HSE06@PBE run on magnesium aluminium oxide spinel, at 1.5 GPa finished: computed band-gap energy = 7.2 eV
MEAM (force field) run on Ni2Al (space group P-3m1), -1% biaxial strain in the (11-20) plane (remark: doubtful: this method may have relaxed the cell to another structure than the given one) finished: energy relative to the unstrained structure = 2.415 meV per atom, average in-plane stress (σ_xx + σ_yy)/2 (tensile > 0) = -3.469 GPa